{"compound": "BeZn₂P₂", "space_group": "#122", "method": "HSE06", "theoretical direct band gap [eV]": 1.60, "density [g/cm^3]": 3.98, "ΔE vs. competing phases [meV per atom]": 67}
{"compound": "RbLiPb2Te3", "space_group": "R3m", "method": "HSE06", "theoretical direct band gap [eV]": 2.00}